Formula  Case  Method  Remark  log10 of the ZPE-corrected reverse rate constant in s⁻¹ at 125 °C  log10 of the ZPE-corrected reverse rate constant in s⁻¹ at 400 °C
N dangling bond (backed by two Si) near the interface of nitrided SiO2 on Si0.75Ge0.25(110) strained to Si  0.3 Å into the amorphous SiO2 from interface 2, total charge 0, reaction: N• + H2 → N-H + H  r2SCAN + transition-state theory with a kT/h prefactor  one path at one site in one model; the released atom ends up bonded, not free; not checked against measurements  -2.9  3.8
an O vacancy near the interface of amorphous SiO2 on amorphous InGaZnO4 (model 2)  0.5 Å into the amorphous SiO2 from interface 2, total charge +2, reaction: H in the O vacancy + H on a nearby anion → the vacancy + H2  HISS + transition-state theory with a kT/h prefactor  one path at one site in one model; not checked against measurements  5.1  8.5
Ge_2O≡Ge dangling bond near the Ge(001)/SiO2 interface  0.6 Å into the Ge from interface 1, total charge 0, reaction: Ge• + H2O → Ge-OH + H  HISS + transition-state theory with a kT/h prefactor  one path at one site in one model; the bonds that change differ from those named; the released atom ends up bonded, not free; an end point may not be fully relaxed; not checked against measurements  8.9  10.8
an O vacancy near the interface of HfO2/SiO2 on Si(001)  0.8 Å into the amorphous SiO2 from interface 3, the second interface of SiO2 with HfO2, total charge +1, reaction: H in the O vacancy → the vacancy + H on a nearby anion  HISS + transition-state theory with a kT/h prefactor  one path at one site in one model; the products have a lower arrangement; not checked against measurements  9.7  11.2
V_O near the a-Al2O3/bixbyite-In2O3(001) interface  2.4 Å into the bixbyite In2O3 from interface 1, total charge 0, reaction: the O vacancy + H2 → 2 H on its cations  HSE06 + transition-state theory with a kT/h prefactor  one path at one site in one model; the products have a lower arrangement; not checked against measurements  -3.1  3.7
a Si dangling bond (backed by two N and one O) near the interface of Si4O5N2 on Si(001)  1.9 Å into the amorphous Si4O5N2 from interface 1, total charge 0, reaction: Si• + H2O → Si-OH + H  r2SCAN+rVV10 + transition-state theory with a kT/h prefactor  one path at one site in one model; an end point may not be fully relaxed; more than one step, with one saddle converged; not checked against measurements  5.4  8.7
oxygen vacancy near the a-HfO2/a-In2O3 interface  1.6 Å into the amorphous In2O3 from interface 2, total charge 0, reaction: the O vacancy + H2 → 2 H on its cations  r2SCAN+rVV10 + transition-state theory with a kT/h prefactor  one path at one site in one model; may include a change elsewhere in the stack; not checked against measurements  4.2  8.0
oxygen vacancy near the a-Al2O3/a-InGa3Zn2O8 interface  1.3 Å into the amorphous Al2O3 from interface 2, total charge 0, reaction: the O vacancy + H2 → 2 H on its cations  r2SCAN + transition-state theory with a kT/h prefactor  one path at one site in one model; not checked against measurements  -6.4  1.7
N vacancy close to the Si3N4/Al0.25Ga0.75N interface for the two polar orientations of Al0.25Ga0.75N  1.4 Å into the Al0.25Ga0.75N from interface 1, the metal face, (0001), of Al0.25Ga0.75N against Si3N4, total charge +1, reaction: the N vacancy + H2 → 2 H on its cations  HISS + transition-state theory with a kT/h prefactor  one path at one site in one model; not checked against measurements  -14.5  -3.1
a Ga dangling bond (backed by two As and one O) near the interface of Al2O3 on Ga-terminated GaAs(001)  0.8 Å into the GaAs from interface 1, the upper cation-terminated (001) face of GaAs against Al2O3, total charge 0, reaction: Ga• + H2O → Ga-OH + H  r2SCAN+rVV10 + transition-state theory with a kT/h prefactor  one path at one site in one model; the released atom ends up bonded, not free; an end point may not be fully relaxed; the products have a lower arrangement; not checked against measurements  8.3  10.4
regular Ga-O bond near the interface of amorphous SiO2 on β-Ga2O3(-201)  0.0 Å into the β-Ga2O3 from interface 1, total charge 0, reaction: Ga-O + H2 → Ga-H + H-O  r2SCAN+rVV10 + transition-state theory with a kT/h prefactor  one path at one site in one model; the bonds that change differ from those named; not checked against measurements  1.4  6.3
regular Zn-O bond near the a-Al2O3/a-InGaZn4O7 interface  0.1 Å into the amorphous InGaZn4O7 from interface 2, total charge 0, reaction: Zn-O + H2O → Zn-OH + H-O  r2SCAN+rVV10 + transition-state theory with a kT/h prefactor  one path at one site in one model; the bonds that change differ from those named; an end point may not be fully relaxed; more than one step, with one saddle converged; the path dips below its end; not checked against measurements  2.6  7.0
a Si dangling bond (backed by two C and one N) near the interface of nitrided SiO2 on 4H-SiC(11-20)  0.6 Å into the 4H-SiC from interface 2, total charge -1, reaction: Si-H → H in one of that atom's back bonds  HISS + transition-state theory with a kT/h prefactor  one path at one site in one model; the bonds that change differ from those named; the same calculation in HSE06 missed its lab check  9.4  11.1
Si dangling bond back-bonded to three Si atoms near the SiO2/Si(001) interface  0.7 Å into the Si from interface 2, total charge +1, reaction: Si-H + H on an anion → bare Si + H2  HSE06 + transition-state theory with a kT/h prefactor  one path at one site in one model; an end point may not be fully relaxed; this method missed its lab check  8.6  10.6
threefold-coordinated Si atom bonded to two N and one O, close to the Si2N2O/Si(001) interface  3.4 Å into the amorphous Si2N2O from interface 2, total charge 0, reaction: Si-H + HF → Si-F + H2  RPBE + transition-state theory with a kT/h prefactor  one path at one site in one model; not checked against measurements  -13.4  -2.4
regular Si-O bond near the interface of HfO2/SiO2 on Si0.75Ge0.25(001) strained to Si  0.5 Å into the amorphous SiO2 from interface 1, the upper (001) face of Si0.75Ge0.25 against SiO2, total charge 0, reaction: Si-O + H2O → Si-OH + H-O  HSE06 + transition-state theory with a kT/h prefactor  one path at one site in one model; may include a change elsewhere in the stack; the end differs between HSE06 and r2SCAN; not checked against measurements  1.9  6.6
Ge_2O≡Ge dangling bond near the Ge(001)/GeO2 interface  0.9 Å into the Ge from interface 1, total charge 0, reaction: Ge-H + H2O → Ge-OH + H2  HSE06 + transition-state theory with a kT/h prefactor  one path at one site in one model; an end point may not be fully relaxed; more than one step, with one saddle converged; the products have a lower arrangement; not checked against measurements  6.4  9.3
oxygen vacancy near the a-HfO2/a-InGaZn4O7 interface  0.8 Å into the amorphous HfO2 from interface 2, total charge 0, reaction: the O vacancy + H2 → 2 H on its cations  r2SCAN + transition-state theory with a kT/h prefactor  one path at one site in one model; not checked against measurements  2.1  6.8
N vacancy close to the GaN(0001)/Al2O3 interface  4.1 Å into the GaN from interface 1, the Ga face, (0001), of GaN against Al2O3, total charge +1, reaction: the N vacancy + H2 → 2 H on its cations  HSE06 + transition-state theory with a kT/h prefactor  one path at one site in one model; the H2 is bound to the site; not checked against measurements  -11.4  -1.3
an N dangling bond (backed by two Si and one Ga) near the interface of Si3N4 on the polar faces of GaN  1.1 Å into the amorphous Si3N4 from interface 1, the Ga face, (0001), of GaN against Si3N4, total charge 0, reaction: N• + H2 → N-H + H  r2SCAN+rVV10 + transition-state theory with a kT/h prefactor  one path at one site in one model; the released atom ends up bonded, not free; the products have a lower arrangement; not checked against measurements  -0.9  5.0
Si dangling bond back-bonded to three Si atoms near the HfO2/Si(001) interface  0.7 Å into the Si from interface 2, the lower (001) face of Si against HfO2, total charge 0, reaction: Si-H → bare Si + H in a nearby bond  r2SCAN + transition-state theory with a kT/h prefactor  one path at one site in one model; the products have a lower arrangement; the same calculation in HSE06 missed its lab check  7.1  9.7
oxygen vacancy near the a-HfO2/a-InGaZnO4 interface  0.1 Å into the amorphous InGaZnO4 from interface 2, total charge +1, reaction: H in the O vacancy → the vacancy + H on a nearby anion  HSE06 + transition-state theory with a kT/h prefactor  one path at one site in one model; the products have a lower arrangement; not checked against measurements  10.2  11.5
threefold-coordinated N with a dangling bond (bonded to two Al and one Ga) near SiO2/Al0.25Ga0.75N interfaces on polar Al0.25Ga0.75N faces  0.8 Å into the Al0.25Ga0.75N from interface 2, the N face, (000-1), of Al0.25Ga0.75N against SiO2, total charge 0, reaction: N• + H2 → N-H + H  LC-ωPBE + transition-state theory with a kT/h prefactor  one path at one site in one model; not checked against measurements  3.2  7.4
O vacancy near the interface of SiO2 on relaxed Si0.25Ge0.75(001)  0.1 Å into the Si0.25Ge0.75 from interface 1, total charge 0, reaction: Si-Si + H2 → Si-H + H-Si  r2SCAN + transition-state theory with a kT/h prefactor  one path at one site in one model; not checked against measurements  -6.8  1.5